DFT results

CHGNet 0.3.0 (machine-learned potential) gives cubic ZrFe5 (No. 216) (under an applied pressure of 5 GPa) a lowest Γ-point phonon frequency excluding acoustic modes (imaginary reported as negative) of 92.37 1/cm.
rigid-ion Morse (force field) gives Sr2Mg3O5 (Immm) (+1.6% uniaxial strain along [001], other dimensions held) a lowest Γ-point phonon frequency excluding acoustic modes (imaginary reported as negative) of 61.86 1/cm.